Simulation summary

At the MACE-MPA-0 (machine-learned potential) level, the C_Ge defect (site 2 of 6) in Sn3Ge6Si (Cm, No. 8) (1/18 substitution) shows a substitution energy of 2.17 eV.

At the MACE-MPA-0 (machine-learned potential) level, Cu5Al2 (R-3m, No. 166) (remark: without LO-TO splitting) shows a top optical phonon of 298 cm⁻¹.

According to PBEsol, YGa3Cu4O8 (C2/m, No. 12) (remark: doubtful) has a hole mass (harmonic mean over directions) of 3.524 m_e.

According to r²SCAN, the neutral O_i defect in Ba5Sr2Au2 (P-3m1, No. 164) (calculated in a cell of 36 atoms) (remark: doubtful: the moment doesn't fit the electron count, so bands are partly filled on this k-mesh) has a net spin moment of the cell of 1.539 μB and a largest spin moment on one atom of 0.341 μB.

According to r2SCAN+D3(BJ)-ATM, TaWN (P31m, No. 157) has a volume of 12.7 Å³ per atom.

At the PBEsol level, the Cd_Nb defect in hexagonal NbB2 (1/8 substitution) shows a density of states within about 0.4 eV of the Fermi level of 0.328 states/eV per atom.

According to WC, Sr2HfZrO6 (I4/m, No. 87) (remark: doubtful: it includes the strain energy of another functional's geometry) has an energy of mixing from SrHfO3 and SrZrO3 in the I4/mcm structure of -0.106 meV/atom.

At the HSE06 level, MgLa2Co2 (C2/m, No. 12) shows a calculated band gap of 0.00 eV.